First-principles data

[PBEsol] HfMnAu4 (space group P4/mmm), at 8 GPa: magnetization M = 0.65 μB/atom
[HSEsol] Mg2MnHf3Ir6 (space group Immm): magnetization M = 0.42 μB/atom
[PBEsol+SOC] Co2GaGe (space group Fm-3m): magnetization M = 0.30 μB/atom
[BLYP+U] CaFeOTe (space group P2_1/m): magnetization M = 0.00 μB/atom
[r²SCAN+SOC] Heusler MnPd2In, -0.75% biaxial strain in the (001) plane: magnetization M = 1.11 μB/atom
[r2SCAN] Co2PtNi (space group I4/mmm), -3% biaxial strain in the (100) plane, other dimensions held: magnetization M = 1.23 μB/atom
[HSE06] TlFeB2O6 (space group R-3), on the lattice of InFeB2O6: magnetization M = 0.50 μB/atom
[rMS-RPBEl] FeMg2 (space group Cmcm): magnetization M = 0.81 μB/atom